First-principles data

Mg2MnSe3 in Imm2 was studied in r2SCAN+rVV10 (remark: without LO-TO splitting), where its top zone-centre optical mode equals 294 cm-1.

Within r²SCAN, CaTiO3 in Imma, no. 74 (remark: has imaginary modes; without LO-TO splitting) is found to have a top zone-centre optical mode of 831 cm-1.

Rb5LiNiSi2O8 in C2/c was studied in r2SCAN+U (remark: without LO-TO splitting), where its top zone-centre optical mode equals 965 cm-1.

Within r²SCAN, Sr6AlRu2O12 in C2/m, no. 12 (remark: without LO-TO splitting) is found to have a top zone-centre optical mode of 782 cm-1.

SrSc3(BO3)4 in R32, no. 155 was studied in r²SCAN (remark: without LO-TO splitting), where its top zone-centre optical mode equals 1263 cm-1.

Ba5As3 in P6_3/mcm, no. 193 was studied in r2SCAN+rVV10 (remark: has imaginary modes; without LO-TO splitting), where its top zone-centre optical mode equals 145 cm-1.

Within r²SCAN, NaZn4As3 in R-3m, no. 166 (remark: without LO-TO splitting) is found to have a top zone-centre optical mode of 240 cm-1.

Ga2CrVO6 in R3, no. 146 was studied in r2SCAN+U (remark: without LO-TO splitting), where its top zone-centre optical mode equals 680 cm-1.

Within r2SCAN+rVV10, C6H8MnN10O2 in Aea2, no. 41 (remark: without LO-TO splitting) is found to have a top zone-centre optical mode of 3333 cm-1.

Within r2SCAN+rVV10, Tb6OsI10 in P-1, no. 2 (remark: without LO-TO splitting) is found to have a top zone-centre optical mode of 177 cm-1.

Within r²SCAN, orthorhombic-I ZrO2 (remark: without LO-TO splitting) is found to have a top zone-centre optical mode of 786 cm-1. In experiments on ZrO2 (monoclinic, P21/c), the highest zone-centre phonon is 757 cm⁻¹ (highest Raman-active mode, Raman spectroscopy).

MnUO4 in Imma, no. 74 was studied in r2SCAN+U (remark: without LO-TO splitting), where its top zone-centre optical mode equals 704 cm-1.